Computed values

Within r2SCAN+U, Ti<sub>4</sub>Fe<sub>3</sub>CaO<sub>12</sub> (Im-3, no. 204) is found to have an effective density of states at the valence band edge at 300 K of 2.5e+20 cm⁻³, a splitting between the top valence band and the next same-spin band of 0.00 eV and a ΔE to VB top of opposite spin of 0.27 eV.

Within r2SCAN meta-GGA, GdNdS<sub>3</sub> (Cmcm, no. 63) is found to have an effective density of states at the valence band edge at 300 K of 9.8e+18 cm⁻³, a splitting between the top valence band and the next same-spin band of 0.31 eV and a ΔE to VB top of opposite spin of 0.21 eV.

C<sub>9</sub>H<sub>6</sub>Cu<sub>3</sub>O<sub>9</sub> (P2<sub>1</sub>/m, no. 11) was studied in r2SCAN+rVV10, where its effective density of states at the valence band edge at 300 K equals 1.6e+20 cm⁻³, its splitting between the top valence band and the next same-spin band equals 0.00 eV and its ΔE to VB top of opposite spin equals 0.08 eV.

Na2InVCl6 (P1) was studied in r2SCAN+U+rVV10, where its effective density of states at the valence band edge at 300 K equals 1.3e+20 cm⁻³, its splitting between the top valence band and the next same-spin band equals 0.58 eV and its ΔE to VB top of opposite spin equals 0.13 eV.

Fe<sub>2</sub>SrTlBr<sub>8</sub> (P1, no. 1) was studied in r2SCAN+U+rVV10, where its effective density of states at the valence band edge at 300 K equals 6.9e+20 cm⁻³, its splitting between the top valence band and the next same-spin band equals 0.66 eV and its ΔE to VB top of opposite spin equals 0.58 eV.

C<sub>2</sub>H<sub>18</sub>MnN<sub>2</sub>O<sub>12</sub>S<sub>2</sub> (P-1, no. 2) was studied in r2SCAN+U+rVV10, where its effective density of states at the valence band edge at 300 K equals 9.8e+20 cm⁻³, its splitting between the top valence band and the next same-spin band equals 0.01 eV and its ΔE to VB top of opposite spin equals 1.27 eV.

UEu<sub>2</sub>K<sub>4</sub>Ge<sub>4</sub>O<sub>16</sub> (P-1, no. 2) was studied in r2SCAN meta-GGA, where its effective density of states at the valence band edge at 300 K equals 4.8e+20 cm⁻³, its splitting between the top valence band and the next same-spin band equals 0.02 eV and its ΔE to VB top of opposite spin equals 0.49 eV.

Within r2SCAN+U, U<sub>2</sub>Ba<sub>3</sub>O<sub>7</sub> (C2, no. 5) is found to have an effective density of states at the valence band edge at 300 K of 9.5e+19 cm⁻³ and a splitting between the top valence band and the next same-spin band of 0.01 eV.